## amorphous Sb49As9Se42
r2SCAN+rVV10 results
remark: a learned potential made the glass
mass density (ρ): 5.390 g cm⁻³
Young's modulus (Y): 21.4 GPa
average atomic coordination: 2.70
mean nearest-neighbour bond distance: 2.696 Å
formation energy per atom (E_form): -0.0764 eV atom⁻¹

## arsenic-selenium glass (9 at.% As and 91 at.% Se)
r2SCAN+rVV10 results
remark: a learned potential made the glass
mass density (ρ): 4.245 g cm⁻³
Young's modulus (Y): 12.3 GPa
average atomic coordination: 2.10
mean nearest-neighbour bond distance: 2.375 Å
formation energy per atom (E_form): 0.0618 eV atom⁻¹

## Nb-Te-O glass (cation ratio Nb:Te = 43:57)
r2SCAN+rVV10 results
remark: a learned potential made the glass
mass density (ρ): 5.055 g cm⁻³
Young's modulus (Y): 56.9 GPa
average cation CN: 4.80
mean nearest-neighbour bond distance: 1.964 Å
formation energy per atom (E_form): -1.91 eV atom⁻¹

## germanium-silicon-selenium glass (36 at.% Ge, 16 at.% Si and 48 at.% Se)
a learned potential results
mass density (ρ): 4.073 g cm⁻³
atom density: 35.78 atoms/nm³
average coordination number Z: 3.038

## Sn-Ge-In-O glass (cation ratio Sn:Ge:In = 75:17:8)
r2SCAN+rVV10 results
remark: a learned potential made the glass
mass density (ρ): 6.280 g cm⁻³
Young's modulus (Y): 114 GPa
average cation CN: 5.69
mean nearest-neighbour bond distance: 2.042 Å
formation energy per atom (E_form): -1.73 eV atom⁻¹

## amorphous Ge72Ti22Nb6 oxide
r2SCAN+rVV10 results
remark: a learned potential made the glass
mass density (ρ): 3.768 g cm⁻³
Young's modulus (Y): 51.2 GPa
average cation CN: 4.34
mean nearest-neighbour bond distance: 1.790 Å
formation energy per atom (E_form): -2.11 eV atom⁻¹

## glassy iron-silicon-phosphorus (63 at.% Fe, 19 at.% Si and 18 at.% P)
r²SCAN results
remark: a learned potential made the glass
mass density (ρ): 6.537 g cm⁻³
average atomic coordination: 11.5
mean nearest-neighbour bond distance: 2.523 Å
formation energy per atom (E_form): -0.134 eV atom⁻¹

## La-Ba-Nb-O glass (cation ratio La:Ba:Nb = 50:38:12)
r2SCAN+rVV10 results
remark: a learned potential made the glass
mass density (ρ): 5.649 g cm⁻³
Young's modulus (Y): 56.2 GPa
average cation CN: 6.04
mean nearest-neighbour bond distance: 2.503 Å
formation energy per atom (E_form): -3.32 eV atom⁻¹

## (Ti0.47Hf0.3Zr0.23)O2 glass
r2SCAN+rVV10 results
remark: a learned potential made the glass
mass density (ρ): 6.032 g cm⁻³
Young's modulus (Y): 136 GPa
average cation CN: 6.13
mean nearest-neighbour bond distance: 2.043 Å
formation energy per atom (E_form): -3.51 eV atom⁻¹

## amorphous Ge45Te55
r2SCAN+rVV10 results
remark: a learned potential made the glass
mass density (ρ): 5.544 g cm⁻³
Young's modulus (Y): 27.6 GPa
average atomic coordination: 2.92
mean nearest-neighbour bond distance: 2.727 Å
formation energy per atom (E_form): 0.0606 eV atom⁻¹

## Al14.6Hf12.3Zr10.5O53.3N9.4 glass
r2SCAN+rVV10 results
remark: a learned potential made the glass
mass density (ρ): 6.255 g cm⁻³
Young's modulus (Y): 149 GPa
average cation CN: 5.62
mean nearest-neighbour bond distance: 2.033 Å
formation energy per atom (E_form): -3.18 eV atom⁻¹

## silver-germanium-antimony-tellurium glass (20 at.% Ag, 21 at.% Ge, 29 at.% Sb and 30 at.% Te)
r2SCAN+rVV10 results
remark: a learned potential made the glass
mass density (ρ): 6.428 g cm⁻³
Young's modulus (Y): 35.7 GPa
average atomic coordination: 4.13
mean nearest-neighbour bond distance: 2.801 Å
formation energy per atom (E_form): 0.0725 eV atom⁻¹

## arsenic-tellurium-selenium glass (8 at.% As, 35 at.% Te and 57 at.% Se)
r2SCAN+rVV10 results
remark: a learned potential made the glass
mass density (ρ): 4.924 g cm⁻³
Young's modulus (Y): 15.4 GPa
average atomic coordination: 2.21
mean nearest-neighbour bond distance: 2.554 Å
formation energy per atom (E_form): 0.0806 eV atom⁻¹

## Al-Hf-Nb-Si-O glass (cation ratio Al:Hf:Nb:Si = 42:27:20:11)
r2SCAN+rVV10 results
remark: a learned potential made the glass
mass density (ρ): 5.254 g cm⁻³
Young's modulus (Y): 124 GPa
average cation CN: 5.23
mean nearest-neighbour bond distance: 1.923 Å
formation energy per atom (E_form): -3.23 eV atom⁻¹

## Al-Mg-B-O glass (cation ratio Al:Mg:B = 68:25:7)
r2SCAN+rVV10 results
remark: a learned potential made the glass
mass density (ρ): 3.000 g cm⁻³
Young's modulus (Y): 135 GPa
average cation CN: 4.45
mean nearest-neighbour bond distance: 1.835 Å
formation energy per atom (E_form): -3.11 eV atom⁻¹

## ITO glass (In:Sn = 94:6)
r2SCAN+rVV10 results
remark: a learned potential made the glass
mass density (ρ): 6.900 g cm⁻³
Young's modulus (Y): 116 GPa
average cation CN: 5.67
mean nearest-neighbour bond distance: 2.160 Å
formation energy per atom (E_form): -1.78 eV atom⁻¹

## Ti-W-O glass (cation ratio Ti:W = 60:40)
r2SCAN+rVV10 results
remark: a learned potential made the glass
mass density (ρ): 4.723 g cm⁻³
Young's modulus (Y): 57.3 GPa
average cation CN: 5.22
mean nearest-neighbour bond distance: 1.884 Å
formation energy per atom (E_form): -2.76 eV atom⁻¹

## glassy cobalt-nickel-hafnium (76 at.% Co, 14 at.% Ni and 10 at.% Hf)
r²SCAN results
remark: a learned potential made the glass
mass density (ρ): 9.923 g cm⁻³
average atomic coordination: 12.4
mean nearest-neighbour bond distance: 2.555 Å
formation energy per atom (E_form): 0.00738 eV atom⁻¹

## Hf-Al-Si-O glass (cation ratio Hf:Al:Si = 74:19:7)
r2SCAN+rVV10 results
remark: a learned potential made the glass
mass density (ρ): 8.178 g cm⁻³
Young's modulus (Y): 153 GPa
average cation CN: 5.94
mean nearest-neighbour bond distance: 2.047 Å
formation energy per atom (E_form): -3.58 eV atom⁻¹

## Al-doped TeO2 glass (21 cation % Al)
r2SCAN+rVV10 results
remark: a learned potential made the glass
mass density (ρ): 5.124 g cm⁻³
Young's modulus (Y): 49.3 GPa
average cation CN: 4.06
mean nearest-neighbour bond distance: 1.912 Å
formation energy per atom (E_form): -1.48 eV atom⁻¹

## germanium-selenium-sulfur glass (23 at.% Ge, 53 at.% Se and 24 at.% S)
r2SCAN+rVV10 results
remark: a learned potential made the glass
mass density (ρ): 3.679 g cm⁻³
Young's modulus (Y): 13.2 GPa
average atomic coordination: 2.46
mean nearest-neighbour bond distance: 2.318 Å
formation energy per atom (E_form): -0.140 eV atom⁻¹

## amorphous Sn43Zn29Ga28 oxide
r2SCAN+rVV10 results
remark: a learned potential made the glass
mass density (ρ): 6.018 g cm⁻³
Young's modulus (Y): 120 GPa
average cation CN: 5.06
mean nearest-neighbour bond distance: 2.003 Å
formation energy per atom (E_form): -1.78 eV atom⁻¹

## amorphous Ge22Sb6Se72
r2SCAN+rVV10 results
remark: a learned potential made the glass
mass density (ρ): 4.307 g cm⁻³
Young's modulus (Y): 14.3 GPa
average atomic coordination: 2.51
mean nearest-neighbour bond distance: 2.415 Å
formation energy per atom (E_form): -0.153 eV atom⁻¹

## Ti-Nb-Ta-O glass (cation ratio Ti:Nb:Ta = 46:32:22)
r2SCAN+rVV10 results
remark: a learned potential made the glass
mass density (ρ): 4.991 g cm⁻³
Young's modulus (Y): 99.6 GPa
average cation CN: 5.57
mean nearest-neighbour bond distance: 1.944 Å
formation energy per atom (E_form): -3.07 eV atom⁻¹